Relaxed structures from a DFT study of these cases:
- Si on Ga's site with added H near the interface of Al2SiO5 on GaN(0001)
- Si on Ga's site near the interface of Al2SiO5 on GaN(0001)

They can include metastable forms and reference structures, such as a clean host or a free molecule. Learned potentials proposed many of the starting structures, and made any amorphous part.

A periodic cell (Al30Ga74H4N75O76Si16, net moment 1 μB), relaxed in HSE06:
275
Lattice="11.4785 0 0 -0.4415 11.47 0 0.5053 -0.5656 23.5528" pbc="T T T"
N 3.584 0.927 0.04
N 0.466 1.664 0.067
N 2.692 3.964 0.1
N 8.072 5.552 0.084
N 10.28 7.847 0.078
N 7.234 8.604 0.058
N 0.993 10.137 0.052
N 9.378 10.87 0.084
Ga 8.456 0.726 0.495
Ga 5.383 1.495 0.497
Ga 3.632 7.537 0.539
Ga 7.571 3.732 0.551
Ga 4.506 4.514 0.584
Ga 1.418 5.301 0.641
Ga 9.87 6.007 0.624
Ga 6.692 6.824 0.63
Ga 5.846 9.835 0.569
Ga 2.816 10.558 0.601
Ga 2.24 2.193 0.699
Ga 10.683 3.003 0.65
Ga 0.585 8.332 0.666
Ga 8.932 9.083 0.733
Ga -0.336 11.38 0.724
N 8.468 0.689 2.48
N 5.395 1.448 2.481
N 7.595 3.741 2.523
N 3.612 7.563 2.537
N 5.844 9.879 2.539
N 2.29 2.193 2.625
N 10.687 2.98 2.596
N 4.508 4.497 2.556
N 1.426 5.296 2.596
N 9.82 6.039 2.582
N 6.721 6.81 2.588
N 0.562 8.331 2.6
N 2.757 10.616 2.564
N -0.348 11.378 2.641
N 8.942 9.099 2.65
Ga 6.714 0.189 3.169
Ga 3.644 0.924 3.199
Ga 8.908 2.466 3.174
Ga 5.83 3.229 3.165
Ga 2.751 3.997 3.201
Ga 11.139 4.766 3.217
Ga 8.041 5.526 3.188
Ga 4.942 6.289 3.155
Ga 1.885 7.063 3.241
Ga 10.273 7.816 3.237
Ga 7.152 8.591 3.213
Ga 4.078 9.338 3.183
Ga 1.002 10.116 3.24
Ga 9.347 10.899 3.228
Ga 0.525 1.7 3.254
N 6.717 0.185 5.135
N 8.921 2.463 5.133
N 5.826 3.239 5.138
N 4.946 6.29 5.118
N 3.632 0.926 5.16
N 0.539 1.696 5.202
N 2.752 3.992 5.174
N 11.139 4.76 5.166
N 8.037 5.53 5.16
N 1.88 7.062 5.199
N 10.271 7.828 5.185
N 7.152 8.583 5.18
N 4.071 9.338 5.161
N 0.989 10.12 5.189
N 9.362 10.887 5.177
Ga 11.573 -0.091 5.832
Ga 8.482 0.689 5.793
Ga 5.388 1.457 5.778
Ga 2.313 2.205 5.812
Ga 10.685 2.975 5.787
Ga 7.598 3.733 5.764
Ga 4.514 4.527 5.764
Ga 1.425 5.268 5.792
Ga 9.814 6.039 5.777
Ga 6.689 6.794 5.761
Ga 3.656 7.554 5.79
Ga 0.558 8.344 5.827
Ga 8.926 9.097 5.796
Ga 5.828 9.873 5.786
Ga 2.754 10.616 5.821
N 8.493 0.686 7.746
N 5.37 1.493 7.731
N 10.693 2.976 7.739
N 7.595 3.733 7.72
N 1.424 5.273 7.742
N 9.801 6.045 7.724
N 5.82 9.878 7.743
N 11.567 -0.1 7.802
N 2.323 2.218 7.787
N 4.534 4.662 7.777
N 6.551 6.756 7.775
N 3.75 7.456 7.795
N 0.588 8.348 7.784
N 8.913 9.074 7.755
N 2.757 10.592 7.791
Ga 6.711 0.214 8.343
Ga 8.031 5.521 8.31
Ga 3.641 0.916 8.417
Ga 0.525 1.699 8.394
Ga 8.936 2.469 8.375
Ga 5.828 3.268 8.37
Ga 2.742 4.021 8.399
Ga 11.134 4.757 8.355
Si 4.942 6.281 8.384
Ga 1.89 7.037 8.39
Ga 10.278 7.822 8.366
Ga 7.131 8.591 8.365
Ga 4.086 9.323 8.435
Ga 9.343 10.862 8.428
Ga 0.991 10.135 8.481
N 8.069 5.546 10.227
N 4.939 6.257 10.174
N 6.706 0.234 10.265
N 8.945 2.492 10.336
N 5.811 3.275 10.31
N 11.16 4.754 10.305
N 1.892 7.047 10.313
N 10.311 7.812 10.304
N 7.134 8.572 10.296
N 3.639 0.912 10.389
N 0.501 1.693 10.36
N 2.736 4.009 10.359
N 4.072 9.294 10.382
N 9.304 10.855 10.412
N 0.978 10.169 10.498
Ga 9.829 6.04 10.848
Ga 6.721 6.781 10.848
Ga 5.401 1.47 10.941
Ga 2.284 2.201 10.886
Ga 7.6 3.792 10.856
Ga 0.584 8.323 10.946
Ga 5.843 9.895 10.898
Ga 8.435 0.717 10.964
Ga 10.697 3.005 10.979
Ga 4.49 4.504 11.018
Ga 1.419 5.296 10.96
Ga 8.908 9.018 10.999
Ga 11.483 -0.062 11.053
Ga 3.628 7.521 11.064
Ga 2.811 10.59 11.124
H 8.98 8.617 12.477
O 6.789 6.391 12.628
O 6.014 10.376 12.601
O 2.228 2.105 12.748
O 7.561 3.835 12.701
O 9.776 5.673 12.688
O 8.341 1.098 12.832
O 5.453 1.827 12.799
O 3.584 7.012 12.821
O 1.003 8.173 12.754
O 11.08 0.387 12.905
O 11.098 3.166 12.886
O 4.167 4.172 12.89
O 1.167 5.459 12.853
O 3.3 10.421 12.891
Al 7.107 2.268 13.418
Al 0.61 1.788 13.517
Al 11.122 4.841 13.487
Al 8.173 5.434 13.49
Al 3.86 2.238 13.596
Al 2.157 6.661 13.753
Al 9.499 0.199 13.88
O 8.142 10.099 13.992
Si 6.456 10.088 14.083
Al 6.329 7.051 14.232
Si 0.562 8.809 14.179
Si 4.279 4.77 14.423
O 10.498 8.849 14.44
O 1.33 10.197 14.445
Si 2.866 10.794 14.38
O 3.45 0.893 14.634
O 8.101 7.045 14.556
O 5.929 8.656 14.58
O 5.562 5.604 14.816
Al 8.833 8.63 14.816
O 8.761 4.501 14.865
O 7.122 2.408 15.089
O 4.089 3.258 15.114
O 2.958 5.523 15.075
O 1.173 7.534 15.068
O 6.487 -0.288 15.162
O 0.782 1.725 15.189
O 11.192 5.261 15.259
O 9.718 0.758 15.46
O 3.557 10.287 15.837
Si 9.765 4.769 16.023
Al 0.113 6.762 16.422
O 8.609 9.223 16.389
Al 5.621 -0.369 16.646
Al 1.083 0.842 16.576
Si 6.684 2.441 16.583
Al 3.643 2.411 16.735
O 5.316 1.525 16.829
O 10.107 3.381 16.84
O 9.694 6.125 16.946
O 0.789 10.598 16.883
Al 9.494 1.35 17.011
O 1.774 3.523 16.952
Al 2.785 5.052 16.952
O 6.607 3.889 17.231
O 2.708 0.995 17.298
O 1.474 6.191 17.411
O 11.177 8.169 17.37
Al 2.668 10.648 17.388
O 7.783 1.612 17.537
Al 11.712 3.252 17.677
O 4.012 3.892 17.732
O 3.897 6.61 17.689
O 6.715 6.772 17.748
Si 8.155 9.695 17.809
O 6.545 10.134 17.759
O 11.31 1.397 17.87
Si 0.409 9.432 17.963
O 9.384 -0.288 18.208
Al 8.438 6.731 18.226
O 2.037 9.059 18.186
O 4.226 10.808 18.205
Al 2.422 7.327 18.449
Si 5.322 6.894 18.526
Al 5.556 4.082 18.599
O 8.463 8.443 18.797
O 11.32 4.102 19.135
Al 10.757 0.151 19.245
Al 5.452 10.055 19.211
O 11.255 10.2 19.197
O 8.845 5.311 19.267
O 4.971 8.303 19.265
Al 7.539 1.735 19.4
O 9.167 2.545 19.453
O 6.19 2.816 19.645
O 5.369 5.583 19.553
Si 9.776 4.089 19.653
O 7.106 0.08 19.976
O 2.071 6.958 20.05
O 10.688 0.903 20.895
O 5.35 10.017 21.071
O 1.74 -0.374 21.315
O 7.665 1.991 21.343
O 1.418 2.571 21.326
O 10.142 3.816 21.28
O 2.323 4.728 21.325
O 9.391 7.3 21.317
O 8.032 9.836 21.349
O 4.607 2.624 21.424
O 6.347 7.493 21.358
O 2.921 9.039 21.376
Al 9.441 2.148 21.53
Si 6.237 2.94 21.519
O 6.685 4.483 21.505
Al 5.655 5.875 21.517
O 0.302 6.035 21.49
Si 2.404 6.359 21.502
O 4.042 6.683 21.513
Al 4.602 8.438 21.544
O 0.229 8.65 21.468
Si 6.754 10.79 21.478
Al 0.468 4.235 21.601
Al 7.925 8.126 21.715
Al 0.83 0.992 21.764
Al 3.048 3.209 21.808
Si 1.517 9.592 21.832
Si 10.875 7.318 21.876
H 4.034 0.362 22.574
H 8.54 5 22.618
H 9.889 10.22 22.62
N 7.176 -0.343 23.249
N 9.466 1.934 23.427
N 6.314 2.692 23.42
N 2.312 6.525 23.379
N 11.69 4.174 23.531
N 5.47 5.717 23.54
N 4.628 8.742 23.503

A periodic cell (Al30Ga74H5N75O76Si16), relaxed in r2SCAN:
276
Lattice="11.4785 0 0 -0.4415 11.47 0 0.5053 -0.5656 23.5528" pbc="T T T"
N 3.589 0.927 0.036
N 7.24 8.61 0.039
N 0.998 10.138 0.038
N 0.473 1.665 0.062
N 2.698 3.963 0.085
N 8.078 5.553 0.074
N 10.284 7.848 0.061
N 9.386 10.874 0.076
Ga 8.462 0.726 0.497
Ga 5.387 1.499 0.502
Ga 7.572 3.733 0.549
Ga 3.639 7.537 0.531
Ga 10.689 3.004 0.649
Ga 4.509 4.516 0.578
Ga 1.421 5.294 0.632
Ga 9.879 6.006 0.608
Ga 6.7 6.829 0.616
Ga 5.85 9.835 0.562
Ga 2.821 10.556 0.592
Ga 2.247 2.196 0.697
Ga 0.587 8.333 0.654
Ga 8.938 9.083 0.72
Ga -0.327 11.381 0.721
N 8.476 0.687 2.479
N 5.398 1.454 2.485
N 7.598 3.739 2.517
N 4.512 4.499 2.547
N 3.615 7.564 2.526
N 5.849 9.883 2.53
N 2.298 2.198 2.624
N 10.693 2.978 2.594
N 1.433 5.29 2.585
N 9.832 6.04 2.565
N 6.73 6.811 2.572
N 0.563 8.336 2.587
N 8.949 9.101 2.637
N 2.761 10.621 2.555
N -0.341 11.38 2.639
Ga 4.949 6.29 3.149
Ga 6.717 0.193 3.167
Ga 3.648 0.925 3.203
Ga 8.913 2.467 3.172
Ga 5.831 3.238 3.175
Ga 2.763 4.002 3.211
Ga 11.146 4.766 3.213
Ga 8.052 5.524 3.172
Ga 1.882 7.062 3.225
Ga 10.275 7.818 3.231
Ga 7.159 8.594 3.203
Ga 4.081 9.34 3.176
Ga 1.009 10.116 3.239
Ga 9.354 10.897 3.228
Ga 0.534 1.702 3.256
N 6.72 0.196 5.126
N 8.928 2.462 5.129
N 5.826 3.255 5.144
N 8.057 5.519 5.128
N 4.951 6.301 5.098
N 4.071 9.343 5.143
N 3.637 0.929 5.163
N 0.55 1.698 5.203
N 2.769 4.001 5.181
N 11.147 4.756 5.159
N 1.86 7.06 5.168
N 10.268 7.83 5.178
N 7.157 8.588 5.157
N 0.996 10.122 5.187
N 9.369 10.887 5.175
Ga 6.709 6.785 5.737
Ga 11.58 -0.09 5.835
Ga 8.486 0.689 5.793
Ga 5.393 1.47 5.784
Ga 2.326 2.216 5.822
Ga 10.691 2.974 5.788
Ga 7.605 3.734 5.765
Ga 4.527 4.562 5.816
Ga 1.431 5.27 5.795
Ga 9.822 6.036 5.771
Ga 3.638 7.552 5.765
Ga 0.556 8.344 5.824
Ga 8.92 9.095 5.806
Ga 5.832 9.876 5.779
Ga 2.764 10.614 5.833
N 8.503 0.685 7.74
N 5.375 1.516 7.733
N 10.699 2.969 7.738
N 7.609 3.717 7.717
N 1.421 5.261 7.741
N 9.823 6.035 7.716
N 6.649 6.713 7.69
N 3.645 7.456 7.711
N 5.832 9.91 7.715
N 11.577 -0.098 7.8
N 2.338 2.232 7.793
N 4.561 4.74 7.81
N 0.571 8.353 7.779
N 8.904 9.073 7.758
N 2.772 10.591 7.798
Ga 6.712 0.223 8.334
Ga 8.051 5.509 8.295
Ga 3.651 0.914 8.416
Ga 0.54 1.703 8.393
Ga 8.941 2.462 8.375
Ga 5.817 3.314 8.371
Ga 2.788 4.055 8.403
Ga 11.144 4.749 8.358
Ga 1.871 7.034 8.379
Ga 10.266 7.822 8.363
Ga 7.091 8.559 8.387
Ga 4.119 9.266 8.445
Ga 9.345 10.854 8.423
Si 4.998 6.504 8.462
Ga 1.005 10.133 8.477
H 5.366 7.922 9.05
N 8.067 5.544 10.223
N 6.71 0.219 10.259
N 8.947 2.487 10.336
N 5.815 3.252 10.314
N 11.163 4.75 10.309
N 4.928 6.198 10.273
N 1.9 7.047 10.314
N 10.317 7.803 10.299
N 7.19 8.574 10.346
N 3.636 0.911 10.388
N 0.503 1.691 10.358
N 2.733 3.999 10.367
N 4.049 9.309 10.411
N 9.313 10.861 10.4
N 0.976 10.167 10.496
Ga 9.825 6.036 10.847
Ga 5.405 1.452 10.937
Ga 2.285 2.199 10.886
Ga 7.597 3.789 10.851
Ga 6.713 6.78 10.873
Ga 0.588 8.317 10.946
Ga 5.847 9.875 10.902
Ga 11.485 -0.064 11.046
Ga 8.436 0.707 10.958
Ga 10.697 3.001 10.979
Ga 4.493 4.476 11.041
Ga 1.428 5.296 10.961
Ga 8.943 9.025 11.025
Ga 3.644 7.516 11.094
Ga 2.807 10.594 11.136
H 9.154 8.714 12.505
O 6.006 10.38 12.604
O 7.565 3.826 12.699
O 9.777 5.672 12.694
O 6.802 6.387 12.654
O 8.345 1.084 12.829
O 5.449 1.809 12.8
O 2.229 2.084 12.751
O 0.974 8.18 12.761
O 11.083 0.37 12.904
O 11.096 3.157 12.887
O 4.158 4.152 12.913
O 1.176 5.456 12.86
O 3.581 7.036 12.862
O 3.301 10.442 12.904
Al 7.105 2.256 13.408
Al 0.609 1.776 13.518
Al 11.128 4.836 13.486
Al 8.173 5.427 13.497
Al 3.862 2.233 13.605
Al 2.158 6.655 13.78
Al 9.498 0.18 13.88
O 8.131 10.086 14.008
Si 6.441 10.084 14.09
Si 0.556 8.817 14.193
Al 6.329 7.046 14.257
Si 4.278 4.76 14.444
Si 2.862 10.801 14.396
O 10.499 8.853 14.505
O 1.321 10.212 14.451
O 8.105 7.041 14.583
O 5.912 8.652 14.595
O 3.449 0.9 14.665
O 5.56 5.597 14.841
Al 8.829 8.627 14.844
O 8.743 4.486 14.875
O 7.109 2.402 15.079
O 4.09 3.25 15.136
O 2.951 5.513 15.093
O 1.176 7.541 15.085
O 6.472 -0.283 15.165
O 0.776 1.725 15.193
O 11.184 5.256 15.261
O 9.717 0.748 15.461
O 3.545 10.28 15.855
Si 9.753 4.763 16.027
Al 0.097 6.763 16.429
O 8.603 9.217 16.418
Al 1.062 0.83 16.579
Si 6.671 2.443 16.575
Al 5.609 -0.37 16.655
Al 3.627 2.402 16.747
O 5.305 1.524 16.841
O 10.099 3.373 16.848
O 0.758 10.585 16.886
Al 9.489 1.369 17.005
O 1.766 3.519 16.96
Al 2.776 5.05 16.962
O 9.684 6.121 16.953
O 6.605 3.897 17.218
O 2.685 0.987 17.313
O 1.459 6.186 17.418
O 11.156 8.153 17.405
Al 2.652 10.645 17.406
O 7.773 1.61 17.524
Al 11.708 3.251 17.696
O 4.004 3.891 17.746
O 3.888 6.619 17.689
O 6.706 6.79 17.731
Si 8.139 9.702 17.831
O 6.526 10.136 17.759
O 11.301 1.397 17.881
Si 0.386 9.428 17.979
O 9.364 -0.28 18.225
Al 8.427 6.741 18.228
O 2.021 9.062 18.203
O 4.208 10.816 18.223
Al 2.408 7.329 18.448
Si 5.316 6.905 18.522
Al 5.558 4.086 18.592
O 8.438 8.451 18.829
O 11.312 4.11 19.154
Al 5.441 10.069 19.221
O 11.235 10.198 19.217
Al 10.742 0.154 19.253
O 8.82 5.313 19.272
O 4.963 8.31 19.28
Al 7.538 1.729 19.383
O 9.162 2.544 19.442
O 5.378 5.589 19.548
O 6.197 2.818 19.635
Si 9.757 4.092 19.658
O 7.094 0.08 19.963
O 2.068 6.958 20.052
O 10.68 0.901 20.906
O 5.353 10.027 21.084
O 1.746 -0.371 21.299
O 7.665 1.973 21.341
O 1.415 2.565 21.306
O 10.121 3.813 21.288
O 2.329 4.723 21.308
O 9.39 7.302 21.295
O 6.358 7.495 21.341
O 8.045 9.859 21.343
O 4.61 2.606 21.414
O 0.236 8.646 21.45
O 2.93 9.045 21.358
Al 9.435 2.142 21.539
Si 6.24 2.932 21.512
O 6.698 4.475 21.496
Al 5.671 5.873 21.501
O 0.28 6.02 21.468
Si 2.422 6.351 21.494
O 4.054 6.68 21.503
Al 4.61 8.437 21.523
Si 6.758 10.806 21.479
Al 0.461 4.23 21.571
Al 7.933 8.141 21.689
Al 0.83 0.989 21.759
Al 3.05 3.2 21.791
Si 1.522 9.592 21.814
Si 10.875 7.315 21.856
H 4.045 0.366 22.568
H 8.547 4.997 22.606
H 9.898 10.231 22.61
N 7.18 -0.339 23.255
N 9.469 1.934 23.433
N 6.316 2.692 23.416
N 2.315 6.521 23.369
N 11.696 4.169 23.514
N 5.477 5.717 23.527
N 4.632 8.74 23.491

A periodic cell (Al30Ga74H5N75O76Si16, charge +2), relaxed in r2SCAN:
276
Lattice="11.4785 0 0 -0.4415 11.47 0 0.5053 -0.5656 23.5528" pbc="T T T"
N 3.584 0.928 0.016
N 0.994 10.131 0.039
N 0.472 1.663 0.06
N 2.697 3.962 0.086
N 8.086 5.547 0.07
N 10.297 7.839 0.063
N 7.243 8.609 0.063
N 9.396 10.872 0.061
Ga 8.48 0.73 0.461
Ga 5.377 1.505 0.468
Ga 7.577 3.729 0.537
Ga 3.636 7.519 0.496
Ga 10.692 3.006 0.635
Ga 4.507 4.509 0.569
Ga 1.42 5.292 0.625
Ga 9.885 5.999 0.602
Ga 6.701 6.808 0.587
Ga 5.856 9.835 0.554
Ga 2.813 10.56 0.555
Ga 2.242 2.194 0.683
Ga 0.596 8.327 0.653
Ga 8.963 9.082 0.692
Ga -0.322 11.381 0.71
N 8.502 0.693 2.453
N 5.381 1.464 2.459
N 7.601 3.729 2.521
N 3.609 7.532 2.513
N 2.745 10.626 2.536
N 2.296 2.189 2.618
N 10.699 2.977 2.591
N 4.507 4.494 2.553
N 1.43 5.286 2.591
N 9.829 6.033 2.573
N 6.728 6.772 2.557
N 0.578 8.326 2.596
N 8.983 9.097 2.618
N 5.856 9.871 2.627
N -0.341 11.377 2.635
Ga 6.741 0.27 3.073
Ga 4.947 6.279 3.14
Ga 7.229 8.52 3.11
Ga 4.008 9.307 3.087
Ga 3.642 0.923 3.187
Ga 0.533 1.698 3.245
Ga 8.927 2.471 3.164
Ga 5.831 3.239 3.156
Ga 2.753 3.991 3.194
Ga 11.146 4.76 3.209
Ga 8.056 5.506 3.176
Ga 1.885 7.046 3.235
Ga 10.295 7.804 3.225
Ga 0.999 10.113 3.232
Ga 9.361 10.895 3.213
N 6.737 0.236 5.075
N 8.928 2.46 5.129
N 5.827 3.236 5.136
N 4.949 6.29 5.113
N 7.191 8.55 5.121
N 4.056 9.33 5.122
Ga 5.863 9.878 5.08
N 3.636 0.917 5.158
N 0.544 1.69 5.199
N 2.755 3.985 5.173
N 11.143 4.757 5.163
N 8.039 5.527 5.156
N 1.889 7.06 5.201
N 10.277 7.825 5.181
N 0.998 10.116 5.189
N 9.365 10.882 5.168
Ga 11.579 -0.095 5.83
Ga 8.5 0.689 5.792
Ga 5.381 1.462 5.776
Ga 2.314 2.201 5.813
Ga 10.692 2.973 5.786
Ga 7.602 3.727 5.763
Ga 4.513 4.523 5.762
Ga 1.429 5.262 5.793
Ga 9.819 6.033 5.774
Ga 6.689 6.781 5.759
Ga 3.663 7.545 5.797
Ga 0.564 8.338 5.828
Ga 8.941 9.095 5.794
Ga 2.757 10.616 5.827
H 5.591 9.799 6.992
N 8.486 0.675 7.74
N 5.368 1.483 7.728
N 10.693 2.967 7.737
N 7.592 3.722 7.718
N 1.423 5.26 7.742
N 9.799 6.036 7.721
N 11.56 -0.109 7.798
N 2.325 2.205 7.789
N 4.531 4.658 7.776
N 6.551 6.753 7.772
N 3.744 7.456 7.804
N 0.586 8.341 7.786
N 8.904 9.065 7.751
N 2.757 10.576 7.8
N 5.791 9.862 7.981
Ga 8.034 5.507 8.319
Ga 6.718 0.258 8.389
Ga 3.638 0.904 8.435
Ga 0.522 1.692 8.402
Ga 8.938 2.465 8.383
Ga 5.823 3.267 8.379
Ga 2.739 4.012 8.412
Ga 11.131 4.748 8.365
Si 4.938 6.275 8.399
Ga 1.875 7.019 8.405
Ga 10.278 7.809 8.373
Ga 7.163 8.542 8.418
Ga 9.338 10.855 8.438
Ga 4 9.285 8.544
Ga 0.977 10.129 8.492
N 8.062 5.539 10.231
N 4.933 6.253 10.185
N 6.703 0.231 10.291
N 8.94 2.481 10.338
N 5.802 3.265 10.314
N 11.154 4.746 10.308
N 1.884 7.038 10.324
N 10.301 7.805 10.305
N 7.136 8.561 10.335
N 3.632 0.897 10.398
N 0.497 1.686 10.36
N 2.733 4.003 10.367
N 9.298 10.847 10.41
N 4.049 9.278 10.451
N 0.97 10.162 10.501
Ga 2.278 2.195 10.9
Ga 7.594 3.782 10.868
Ga 9.823 6.032 10.864
Ga 6.714 6.766 10.88
Ga 5.836 9.885 10.939
Ga 8.435 0.708 10.991
Ga 5.392 1.462 10.968
Ga 10.691 2.997 10.994
Ga 4.488 4.497 11.046
Ga 1.411 5.285 10.985
Ga 0.572 8.313 10.964
Ga 8.914 9.013 11.033
Ga 11.476 -0.068 11.066
Ga 3.612 7.502 11.111
Ga 2.791 10.587 11.176
H 9.033 8.642 12.504
O 6.769 6.373 12.65
O 6.022 10.401 12.621
O 7.556 3.821 12.707
O 9.766 5.667 12.697
O 8.352 1.084 12.846
O 5.448 1.812 12.813
O 2.226 2.085 12.754
O 0.989 8.175 12.76
O 11.083 0.366 12.908
O 11.09 3.151 12.886
O 4.165 4.165 12.902
O 1.157 5.447 12.869
O 3.58 6.987 12.853
O 3.312 10.403 12.919
Al 7.108 2.252 13.43
Al 0.606 1.775 13.532
Al 11.107 4.825 13.511
Al 8.163 5.421 13.514
Al 3.855 2.221 13.621
Al 2.154 6.633 13.796
Al 9.502 0.17 13.901
O 8.134 10.077 14.023
Si 6.446 10.084 14.11
Si 0.553 8.807 14.193
Al 6.315 7.042 14.265
Si 4.28 4.754 14.447
Si 2.862 10.78 14.41
O 10.488 8.842 14.463
O 1.318 10.2 14.451
O 8.091 7.029 14.574
O 5.899 8.651 14.585
O 3.443 0.88 14.653
O 5.567 5.583 14.846
O 8.78 4.472 14.864
Al 8.829 8.611 14.856
O 7.12 2.407 15.094
O 4.084 3.244 15.13
O 2.955 5.51 15.097
O 1.169 7.531 15.083
O 6.477 -0.28 15.177
O 0.784 1.739 15.202
O 11.195 5.25 15.279
O 9.732 0.747 15.473
O 3.548 10.273 15.865
Si 9.76 4.758 16.044
Al 0.099 6.758 16.439
O 8.604 9.192 16.431
Al 1.066 0.839 16.589
Si 6.68 2.446 16.589
Al 5.612 -0.366 16.668
O 5.309 1.533 16.849
Al 3.629 2.413 16.769
O 10.104 3.378 16.878
O 0.759 10.593 16.888
Al 9.497 1.361 17.018
O 1.776 3.519 16.987
Al 2.781 5.055 16.977
O 9.678 6.125 16.952
O 6.627 3.903 17.229
O 2.693 0.991 17.316
O 1.463 6.189 17.427
O 11.157 8.16 17.393
Al 2.654 10.65 17.416
O 7.781 1.608 17.535
Al 0.238 3.253 17.724
O 4.022 3.907 17.744
O 3.892 6.633 17.698
O 6.703 6.802 17.739
Si 8.14 9.697 17.84
O 6.527 10.13 17.763
O 11.305 1.398 17.895
Si 0.386 9.431 17.977
O 9.369 -0.284 18.226
Al 8.425 6.749 18.232
O 2.021 9.068 18.206
O 4.211 10.82 18.233
Al 2.408 7.339 18.449
Si 5.316 6.915 18.532
Al 5.573 4.096 18.595
O 8.435 8.454 18.851
O 11.319 4.108 19.19
Al 5.445 10.077 19.228
O 11.238 10.189 19.222
Al 10.748 0.145 19.256
O 8.822 5.322 19.276
O 4.965 8.312 19.317
Al 7.538 1.723 19.384
O 9.156 2.55 19.472
O 6.202 2.82 19.641
O 5.383 5.595 19.558
Si 9.752 4.102 19.672
O 7.1 0.07 19.959
O 2.078 6.973 20.055
O 10.68 0.898 20.907
O 5.356 10.033 21.101
O 1.751 -0.373 21.303
O 1.417 2.563 21.305
O 10.111 3.826 21.303
O 2.336 4.72 21.3
O 9.392 7.292 21.317
O 7.655 1.949 21.353
O 4.614 2.603 21.422
O 6.363 7.491 21.361
O 0.236 8.645 21.45
O 2.941 9.047 21.382
O 8.05 9.863 21.364
Al 9.433 2.146 21.518
Si 6.243 2.93 21.5
Al 0.463 4.226 21.544
O 6.709 4.472 21.5
Al 5.675 5.865 21.486
O 0.299 6.022 21.468
Si 2.419 6.347 21.49
O 4.056 6.677 21.519
Al 4.621 8.43 21.495
Si 6.762 10.81 21.48
Al 7.938 8.142 21.686
Al 0.83 0.987 21.751
Al 3.052 3.199 21.785
Si 1.522 9.589 21.809
Si 10.885 7.309 21.853
H 4.032 0.371 22.548
H 8.567 4.983 22.601
H 9.917 10.229 22.594
N 7.183 -0.345 23.272
N 9.473 1.938 23.423
N 6.32 2.695 23.419
N 2.316 6.515 23.372
N 11.699 4.168 23.509
N 5.479 5.704 23.525
N 4.64 8.737 23.515
